Calculated properties

Q: What does DFT (r2SCAN) give for the tetragonal EuBi2O4Br (114) surface [No. 123] (outermost layer BiO2, subsurface EuBr, from the bulk band edges)?
A: The ionisation energy is 5.48 eV.

Q: What does hybrid DFT (HSE06) give for the tetragonal zinc silicate (101) surface [No. 121] (outermost layer O, subsurface Zn, from the bulk band edges)?
A: The ionisation energy is 8.34 eV.

Q: What does hybrid DFT (HSE06) give for the triclinic Sr3Ge2B6O16 (001) surface [No. 2] (outermost layer a half layer of O, subsurface GeO, a half layer of O and BO, from the bulk band edges)?
A: The ionisation energy is 11.31 eV.

Task: estimate the hybrid DFT (HSE06) result for the (10-11) surface of Ba3MgPtO6 [R-3c] (ending in O over BaMg, from the bulk band edges).
Answer: ionisation energy 4.49 eV

Task: estimate the r2SCAN+U result for the α-manganese molybdate (010) surface (outermost layer 2 O (out of 6 O), subsurface Mn, a half layer of Mo, 4 O (out of 6 O) and Mn2Mo2O4, from the bulk band edges).
Answer: ionisation energy 5.89 eV

Q: What does DFT (r2SCAN) give for the (001) surface of Ca2(O2)F2 [C2/m] (ending in F over Ca, from the bulk band edges)?
A: The ionisation energy is 5.51 eV.

Q: What does DFT (r2SCAN) give for the rhombohedral barium hexafluorogermanate (01-12) surface [No. 166] (outermost layer F, subsurface 2 F, from the bulk band edges)?
A: The ionisation energy is 9.40 eV.

Task: estimate the hybrid DFT (HSE06) result for the (100) surface of Sn5TeSe4 [I4] (ending in Se over Sn, from the bulk band edges).
Answer: ionisation energy 4.42 eV

Q: What does r2SCAN+rVV10 give for the (110) surface of Ba4HfAs4 [P42/nmc] (ending in 2 Ba over 2 As, from the bulk band edges)?
A: The ionisation energy is 3.16 eV.

Task: estimate the DFT (r2SCAN) result for the orthorhombic Rb3AuPb4 (010) surface [No. 59] (outermost layer a half layer of Rb, subsurface Pb, from the bulk band edges) (remark: The ionisation energy lies outside the usual range, so it may be wrong).
Answer: ionisation energy 1.48 eV

Q: What does hybrid DFT (HSE06) give for the tetragonal Hf2Pd2InBi (110) surface [No. 122] (outermost layer Hf2Pd2InBi, subsurface Hf2Pd2InBi, from the bulk band edges)?
A: The ionisation energy is 4.38 eV.

Q: What does hybrid DFT (HSE06) give for the (102) surface of MgZn3Se4 [I-42m] (ending in MgZn3Se4 over MgZn3Se4, from the bulk band edges)?
A: The ionisation energy is 6.47 eV.

Task: estimate the hybrid DFT (HSE06) result for the (10-10) surface of Zn2Ni3O8 [P63mc] (ending in 2 O over Zn2NiO, from the bulk band edges).
Answer: ionisation energy 8.40 eV

Task: estimate the hybrid DFT (HSE06) result for the orthorhombic CsDyZnSe3 (010) surface [No. 63] (outermost layer Cs, subsurface 2 Se, from the bulk band edges) (remark: 4f levels left out).
Answer: ionisation energy 3.65 eV

Task: estimate the hybrid DFT (HSE06) result for the monoclinic C4H3KN2O4 (001) surface [No. 15] (outermost layer H, subsurface CO, from the bulk band edges).
Answer: ionisation energy 6.58 eV

Task: estimate the hybrid DFT (HSE06) result for the monoclinic K3Ta2S11 (001) surface [No. 15] (outermost layer S (out of KS2), subsurface KS (out of KS2) and K, from the bulk band edges).
Answer: ionisation energy 5.24 eV

Q: What does hybrid DFT (HSE06) give for the (010) surface of La(H2PO2)3·H2O [P-1] (ending in half a plane of H over O, from the bulk band edges)?
A: The ionisation energy is 8.55 eV.

Q: What does r2SCAN+rVV10 give for the (10-11) surface of YAgTeS [R-3m] (ending in Te over Ag, from the bulk band edges)?
A: The ionisation energy is 5.55 eV.

Task: estimate the hybrid DFT (HSE06) result for the (100) surface of stibnite Sb2S3 [Pnma] (ending in S over Sb, from the bulk band edges).
Answer: ionisation energy 5.78 eV

Task: estimate the DFT (r2SCAN) result for the orthorhombic GeB3 (011) surface [No. 74] (outermost layer 2 B, subsurface GeB3, from the bulk band edges).
Answer: ionisation energy 6.17 eV

Q: What does hybrid DFT (HSE06) give for the monoclinic Sr2SnVO6 (010) surface [No. 14] (outermost layer O, subsurface O and Sr2SnVO2, from the bulk band edges)?
A: The ionisation energy is 6.49 eV.

Q: What does hybrid DFT (HSE06) give for the (10-14) surface of MnSn(BO3)2 [R-3] (ending in O over O and MnSnB2O2, from the bulk band edges)?
A: The ionisation energy is 7.44 eV.

Task: estimate the hybrid DFT (HSE06) result for the cubic rubidium manganese trichloride (100) surface [No. 221] (outermost layer a half layer of RbCl, subsurface MnCl2, from the bulk band edges).
Answer: ionisation energy 6.86 eV

Q: What does hybrid DFT (HSE06) give for the orthorhombic SrCa3Te4 (010) surface [No. 65] (outermost layer Ca2Te2, subsurface SrCaTe2, from the bulk band edges)?
A: The ionisation energy is 5.05 eV.